Simulation summary

Q: What does HSE06 give for BaSrUNiO₆ (F-43m, cubic)?
A: The net spin moment is 0.20 μ_B/atom.

Task: estimate the r2SCAN result for ordered Mg₀.₅Hg₀.₂₅Zn₀.₂₅S (I-42m, tetragonal).
Answer: effective mass of electrons 0.22 m_0

Task: estimate the r2SCAN result for the Cs₂TiF₄Cl₂ (010) surface (C2/m, monoclinic) (13.7 Å film).
Answer: computed lowest direct bandgap 3.671 eV

Q: What does HSE06 give for a neutral missing Se atom (site 2 of 2) in Nb₂WSe₂Te₄ (P3m1, trigonal) (36-atom cell, from the pure elements) (remark: doubtful: it includes the strain energy of another functional's geometry)?
A: The formation enthalpy is 4.08 eV.

Q: What does PBEsol give for ordered Ba₁.₅Sr₀.₅CaTcO₆ (P-4, tetragonal)?
A: The volume is 14.0 Å3/atom.

Q: What does HSE06 give for the (110) surface of In3As2Sb (Cmc21) (8.6 Å film)?
A: The computed lowest direct bandgap is 1.596 eV.

Q: What does PET-MAD-S 1.6 (machine-learned potential) give for ordered Cs₀.₅K₀.₅MgAs (P4mm, tetragonal)?
A: The B_0 is 20 GPa.

Task: estimate the PBEsol result for Ca2Ru2O7 (I41/amd).
Answer: average DOS within approximately ±0.4 eV of the Fermi level 0.654 states/eV per atom

Task: estimate the LDA result for NpS₂ (P4/nmm, tetragonal).
Answer: average DOS within approximately ±0.4 eV of the Fermi level 1.962 states/eV per atom, spin polarisation near the Fermi level 84.03 % and maximum spin magnetic moment on a single atom 3.205 Bohr magnetons

Task: estimate the HSE06 result for the ordered Hf₀.₅Ti₀.₅Ge₂ (110) surface (C2/m, monoclinic) (5.9 Å film) (remark: doubtful: it includes the strain energy of another functional's geometry).
Answer: surface energy 1.13 J/m2

Task: estimate the r2SCAN result for Al at the In position in Ca₂Au₃InGa₄ (P-4m2, tetragonal) (1 in 4) (remark: doubtful).
Answer: average DOS within approximately ±0.4 eV of the Fermi level 0.362 states/eV per atom

Task: estimate the HSE06 result for NiAlNO (P4/nmm, tetragonal).
Answer: computed band-gap energy 0.00 eV

Q: What does LDA give for the (100) surface of NpAs2 (P4/nmm) (3.9 Å film)?
A: The net spin moment is 0.99 μ_B/atom.

Task: estimate the PBEsol result for Ir₄BiSb₃Se₄ (R3, rhombohedral).
Answer: lowest photon energy hν with α ≥ 10 μm⁻¹ 1.532 eV, spectral reflectance at 589 nm 53.18 %, real refractive index (589 nm) 5.437, k (589 nm) 2.240, real refractive index (193 nm) 1.554 and k (193 nm) 2.479

Task: estimate the r2SCAN result for Ba₂SnBiO₆ (Fm-3m, cubic).
Answer: heat of formation -2.24 eV per atom

Task: estimate the PBEsol result for Co substituting for Ni (site 3 of 4) in MnFe4PdNi4 (P4mm) (25% Co).
Answer: average DOS within approximately ±0.4 eV of the Fermi level 1.010 states/eV per atom, spin polarisation near the Fermi level -32.03 %, total spin magnetic moment of the cell 17.77 Bohr magnetons and maximum spin magnetic moment on a single atom 3.249 Bohr magnetons